formula & space group & theory & result \\
\hline
Fe4Co3 & R-3m & r²SCAN & closest Fe–Co contact distance 2.43 Å \\
L21 Pd2MnAl & - & r²SCAN & closest Pd–Al contact distance 2.66 Å; closest Pd–Mn contact distance 2.66 Å \\
C14H18N2O5 & P-1 & r2SCAN+rVV10 & closest H–O contact distance 0.98 Å; closest H–N contact distance 1.02 Å; closest C–H contact distance 1.08 Å; closest C–O contact distance 1.23 Å; C–C nearest-neighbor distance 1.36 Å \\
RbAgZrCl6 & P-31c & r2SCAN+rVV10 & closest Zr–Cl contact distance 2.48 Å; closest Ag–Cl contact distance 2.74 Å; closest Rb–Cl contact distance 3.22 Å \\
La2Ni4IrSn3 & P-4m2 & r²SCAN & closest Ni–Ir contact distance 2.53 Å; closest Ni–Sn contact distance 2.53 Å; closest La–Ni contact distance 3.30 Å \\
Li2MnRh3O8 & R-3m & r2SCAN+U & closest Mn–O contact distance 1.93 Å; closest Li–O contact distance 1.95 Å; closest Rh–O contact distance 2.01 Å \\
Tl2Cu2MnTe4 & C2/m & r2SCAN+rVV10 & Cu–Cu nearest-neighbor distance 2.57 Å; closest Cu–Te contact distance 2.59 Å; closest Mn–Te contact distance 2.77 Å; closest Tl–Te contact distance 3.37 Å \\
La2FeGa2Ge4 & I4/mmm & r²SCAN & closest Fe–Ge contact distance 2.56 Å; closest Fe–Ga contact distance 2.57 Å; closest La–Ge contact distance 3.19 Å \\
In2Ga7 & P-31m & r²SCAN & Ga–Ga nearest-neighbor distance 2.63 Å; closest In–Ga contact distance 2.88 Å \\
CsPbHgCl5 & C2/c & r2SCAN+rVV10 & closest Hg–Cl contact distance 2.50 Å; closest Pb–Cl contact distance 2.78 Å; closest Cs–Cl contact distance 3.36 Å \\
thulium trihydride (TmH3) & P-3c1 & r²SCAN & closest Tm–H contact distance 2.08 Å; H–H nearest-neighbor distance 2.09 Å \\
TlUF6 & Fm-3m & r2SCAN+U & closest U–F contact distance 2.08 Å; closest Tl–F contact distance 2.78 Å \\
C20H20N6O8Zn & P-1 & r2SCAN+rVV10 & closest O–H contact distance 0.98 Å; closest C–H contact distance 1.08 Å; closest C–O contact distance 1.26 Å; closest C–N contact distance 1.33 Å; C–C nearest-neighbor distance 1.38 Å; closest Zn–O contact distance 2.09 Å \\
Cs2RbMgI5 & Immm & r2SCAN+rVV10 & closest Mg–I contact distance 2.83 Å; closest Cs–I contact distance 3.71 Å; closest Rb–I contact distance 4.09 Å \\
K2VCl4F2 & C2/m & r2SCAN+U+rVV10 & closest V–F contact distance 1.78 Å; closest V–Cl contact distance 2.35 Å; closest K–F contact distance 2.90 Å \\
TaNb14Rh & Cmmm & r²SCAN & closest Nb–Rh contact distance 2.79 Å; Nb–Nb nearest-neighbor distance 2.80 Å; closest Ta–Nb contact distance 2.80 Å \\